Simulation summary

r²SCAN predicts that Hf2TiRu (space group P4/mmm) has a Re(ε) at 633 nm of 0.67 and an ε_2 at 633 nm of 21. r²SCAN predicts that Y3Ga2Si3 (space group Cmcm) has a calculated energy gap of 0.0 eV. r²SCAN gives Mn5Si (space group C2/m) a distance between nearest manganese atoms of 2.57 Å and a closest Mn–Si contact distance of 2.58 Å. r²SCAN gives Co5Ni (space group P-62m) a volume magnetization μ_0M of 1.74 T and an electron spin polarisation at ε_F of -69 %. r²SCAN gives YScZn4 (space group Immm) a spectral width of the hyperbolic regime of 0.00 eV and a ⟨ε_2^inter⟩ (800–2500 nm) of 27. HSE gives K2TaPN4 (space group I-4) a calculated energy gap of 4.1 eV. r2SCAN+rVV10 gives C19H10BrCl3O (space group P-1) a number of electrons in occupied 4p states per Br atom of 5.0, a band center ε_4p − E_VBM of occupied Br states of -2.66 eV, a number of electrons in occupied 3p states per Cl atom of 5.0 and a band center ε_3p − E_VBM of occupied Cl states of -3.57 eV. r²SCAN predicts that 155Gd Mössbauer spectroscopy of GdAuSn (space group P63mc) has an isomer shift δ at the Gd site referred to a source embedded in SmPd3 of 0.52 mm/s, a Gd quadrupole coupling constant of 0.08 mm/s, a principal component of the electric field gradient at the gadolinium site of 0.171 ×10²¹ V/m² and a η of the EFG at Gd of 0.18.